First-principles data

| Compound | Symmetry | Theory | Minimum optical phonon frequency ω_min at the Γ point (imaginary modes negative) [cm^-1] |
|---|---|---|---|
| TaWPd2 | P4mm | r2SCAN | 67.69 |